First-principles data

CoMn2O6, neutral V_O (next to 1 Co and 2 Mn) in a sheet, 27-atom host supercell / DFT (r2SCAN) (remark: not the ground state; doubtful) / IP 7.48 eV
orthorhombic ferrous sulfate (1 0 0) surface in Pmn2_1, #31, 8.9 Å thick / HISS (remark: not the ground state) / IP 8.20 eV
orthorhombic ordered Cd0.75Zn0.25S0.5Se0.5 (0 1 0) surface in Amm2, #38, 15.8 Å thick / WC / IP 4.95 eV
tetragonal sodium chromate (1 0 0) surface in I-42m, #121, 13.8 Å thick / DFT-LDA / IP 6.96 eV
S4SnTe, Ta_Sn in a sheet, substitution level 1/12 / r2SCAN+rVV10 / IP 5.64 eV
monoclinic Mo3S2Se4 in Cm, #8, 2D sheet, 1 layer thick / HSE06+D3(BJ) (remark: doubtful) / IP 5.69 eV
monoclinic K2Li2S4Th (0 1 0) surface in C2/m, #12, 8.2 Å thick / GAM / IP 4.40 eV
rhombohedral Nb2O11W2 in R-3m, #166, 2D sheet, 2-layer / EV93 / IP 8.58 eV
tetragonal indium monotelluride (1 0 1) surface in I4/mcm, #140, 5.4 Å thick / hybrid DFT (HSE06) / IP 4.93 eV
ZnSe in Pmmn, (100) surface, 4.0 Å film / DFT (r2SCAN) / IP 6.33 eV [measured: ZnSe (phase not stated): ionisation energy = 6.82 eV (photothreshold)]
rhombohedral ordered CdS0.8Se0.2 (11-20) surface in R-3m, #166, 3.8 Å thick / DFT (r2SCAN) / IP 5.56 eV
rhombohedral CuK4RbSb2 (11-20) surface in R-3m, #166, 11.8 Å thick / SCAN+rVV10 / IP 2.63 eV
orthorhombic GaInNSb (1 0 0) surface in Pmn2_1, #31, 11.5 Å thick / DFT (PBEsol) / IP 4.60 eV
Mg2Zn3S2Te3 in R3m, (11-20) surface, 8.4 Å film / DFT-LDA / IP 5.68 eV
orthorhombic AsGaInN (1 1 0) surface in Pmc2_1, #26, 9.9 Å thick / r2SCAN+D4 / IP 5.34 eV
hexagonal ordered InSe0.5S0.5 in P6_3mc, #186, 2D sheet, 4-layer / HSE06+D3 / IP 6.07 eV
orthorhombic antiperovskite Ba3GeO (1 0 0) surface, 7.5 Å thick / DFT (PBEsol) / IP 1.85 eV
monoclinic Hf3Se8Sn in P2/m, #10, 2D sheet, 2-layer / HSE06+D3 / IP 6.30 eV
BaCuBSe3 in C2/m, (001) surface, 14.1 Å film / DFT (r2SCAN) / IP 4.46 eV
monoclinic beryllium diphosphide (0 0 1) surface in P2_1/c, #14, 10.3 Å thick / DFT (PBEsol) / IP 5.27 eV
Ga2PSb in I-42d, (110) surface, 8.2 Å film / DFT (r2SCAN) / IP 5.13 eV
MgMnBi2S4Br2 in C2/m, (100) surface, 12.5 Å film / r2SCAN+rVV10 (remark: not the ground state) / IP 4.65 eV
monoclinic Se3Ti2 (0 1 0) surface in P2_1/m, #11, 5.3 Å thick / r2SCAN+D3(BJ) / IP 4.91 eV
rhombohedral Cu2MgSe2 (11-20) surface in R-3m, #166, 11.7 Å thick / DFT (PBEsol) / IP 4.77 eV